compound	case	theory	remark	shortest Br-Al bond length between adsorbate and surface [Å]	maximum change in Br–H bond length upon adsorption [Å]
HBr adsorbate on a bare α-Al₂O₃(11̄02) slab	adsorbed without dissociation, 0.82/nm²	r²SCAN+rVV10	at best metastable, as a reacted form is lower in r2SCAN+rVV10	2.72	0.012